DFT results

compound, system, functional, remark, result
ZrCl₄ on amorphous SiO₂ bearing 2.1 nm⁻² –OSi(CH3)3 and 2.1 nm⁻² OH, molecularly adsorbed at 0.69 per nm², r2SCAN+rVV10, "distant slab atoms move, so it may depend on the cell's size; one small patch, and a learned potential made the glass; the surface is metastable, as it has a lower form", "distortion energy of the surface on adsorption 0.63 eV; adsorbate preparation energy 0.96 eV; adsorbate-slab interaction energy, excluding deformation energies -2.99 eV; non-local dispersion part of the adsorption energy -0.56 eV; adsorption-induced change in zero-point energy 0.02 eV; top harmonic vibrational wavenumber of the adsorbate 378 cm^-1"
"Pt(MeCp)Me3 adsorbed on bare Si(100), with buckled dimers (p(2×2))", "coverage 0.85 per nm², intact", r2SCAN+rVV10, "partly dissociated, with a bond stretched by over 18%; at best metastable, as a reacted form is lower in r2SCAN+rVV10", "distortion energy of the surface on adsorption 0.42 eV; adsorbate preparation energy 3.53 eV; adsorbate-slab interaction energy, excluding deformation energies -5.73 eV; non-local dispersion part of the adsorption energy -0.51 eV"